According to rev-vdW-DF2, monoclinic CoNiI₄ (No. 12) (biaxial ε∥ = +3%, (100) plane) has a lattice parameter a of 12.81 Å, a lattice parameter b of 3.993 Å, a c lattice constant of 6.896 Å, a theoretical density of 5.994 g cm⁻³, an average nearest-neighbor distance ⟨dNN⟩ of 2.690 Å and a min. Co–1NN distance of 2.659 Å.
At the GGA-PBEsol level, hexagonal ordered W₀.₈Mo₀.₂N (No. 187) shows a lattice parameter a of 2.844 Å, a c lattice constant of 14.34 Å, a theoretical density of 14.90 g cm⁻³ and an average nearest-neighbor distance ⟨dNN⟩ of 2.171 Å.
At the GGA-PBE level, trigonal In₄Al₂P₃As₃ (No. 156) shows a lattice parameter a of 4.172 Å, a c lattice constant of 20.64 Å, a theoretical density of 4.436 g cm⁻³ and an average nearest-neighbor distance ⟨dNN⟩ of 2.523 Å.
According to GGA-PBE, rhombohedral ordered Ga₀.₅Al₀.₅P (No. 160) has a lattice parameter a of 3.893 Å, a c lattice constant of 76.26 Å, a theoretical density of 3.158 g cm⁻³, an average nearest-neighbor distance ⟨dNN⟩ of 2.382 Å, a min. P–1NN distance of 2.380 Å and a longest P–X distance (X = first-shell neighbor) of 2.390 Å.
According to GGA-PBE, monoclinic Fe₃Ni₄ (No. 12) (biaxial ε∥ = -1%, (100) plane) has a lattice parameter a of 10.93 Å, a lattice parameter b of 2.502 Å, a c lattice constant of 6.124 Å, a theoretical density of 8.533 g cm⁻³, an average nearest-neighbor distance ⟨dNN⟩ of 2.478 Å and a min. Fe–1NN distance of 2.477 Å.
At the GGA-PBE level, layered hexagonal AlN (P63/mmc) (+1.2% uniaxial strain along [0001]) shows a lattice parameter a of 3.303 Å, a c lattice constant of 4.238 Å, a theoretical density of 3.401 g cm⁻³, an average nearest-neighbor distance ⟨dNN⟩ of 1.907 Å, a min. N–1NN distance of 1.907 Å and a longest N–X distance (X = first-shell neighbor) of 2.119 Å. In experiments on unstrained AlN (wurtzite, P63mc), the density is 3.3 g/cm³ (298 K).
According to r²SCAN, tetragonal ordered Hf₀.₆Zr₀.₄O₂ (No. 139) (biaxial ε∥ = +3%, (001) plane) has a lattice parameter a of 3.683 Å, a c lattice constant of 25.05 Å, a theoretical density of 8.584 g cm⁻³, an average nearest-neighbor distance ⟨dNN⟩ of 2.223 Å, a min. Hf–1NN distance of 2.221 Å and a longest Hf–X distance (X = first-shell neighbor) of 2.223 Å.
According to GGA-PBE, MgAl2SiO6 (P-6m2) (at 3 GPa) has a lattice parameter a of 3.107 Å, a c lattice constant of 11.47 Å, a theoretical density of 3.503 g cm⁻³, an average nearest-neighbor distance ⟨dNN⟩ of 1.793 Å and an average nearest-neighbor distance at the 3-coordinate Al site of 1.877 Å.